DFT results

When monoclinic AuNiBa₄ (C2/m) is calculated with r2SCAN meta-GGA, the bulk modulus B is 13 GPa.
We ran DFT (PBEsol) on Mn2SbBi (R-3m) and found that its bulk modulus B is 63 GPa.
When orthorhombic InZr₂ (Cmcm) is calculated with r2SCAN meta-GGA, the bulk modulus B is 98 GPa.
We ran PET-MAD-S 1.6 (machine-learned potential) on hexagonal ZrTi₄C₂Se (P6̄m2) and found that its bulk modulus B is 128 GPa.
We ran DFT (PBEsol) on rhombohedral HfAlScMgO₆ (R3) and found that its bulk modulus B is 186 GPa.
When tetragonal Ca₂AsH (P4/nmm) is calculated with HSE06 hybrid DFT, the bulk modulus B is 50 GPa.
We ran r2SCAN meta-GGA on Ru8GaGe2 (Immm) and found that its bulk modulus B is 257 GPa.
When tetragonal GaBN₂ (P4̄m2) is calculated with DFT (PBEsol), the bulk modulus B is 264 GPa.
We ran MACE-MPA-0 (machine-learned potential) on rhombohedral Ga₇P₄As₃ (R3m) and found that its bulk modulus B is 75 GPa.
When orthorhombic CuHSe (Ama2) is calculated with DFT (PBEsol), the bulk modulus B is 46 GPa.
We ran EAM (force field) on tetragonal Al₂W₅Ti (P4̄m2) and found that its bulk modulus B is 254 GPa.
When tetragonal MnNaAs (P4/nmm) (at 4.5 GPa) is calculated with r2SCAN meta-GGA (remark: doubtful: it relaxed to a cell whose proportions differ from the given one's by over 8%), the bulk modulus B is 47 GPa.
We ran PET-MAD-S 1.6+D3(BJ) (machine-learned potential) on CFN (I4mm) and found that its bulk modulus B is 8 GPa.
When Au3AsSe3 (R3c) is calculated with SevenNet-l3i5 (machine-learned potential), the bulk modulus B is 26 GPa.
We ran r²SCAN+D3(BJ) on Ne (Fm-3m) (at 4 GPa) and found that its bulk modulus B is 26 GPa. Measurements on Ne (fcc, Fm-3m) at ambient pressure find a bulk modulus of 1.1 GPa (low temperature).
We ran SevenNet-0 (machine-learned potential) on monoclinic Al₇N₂P₂As₃ (Cm) and found that its bulk modulus B is 92 GPa.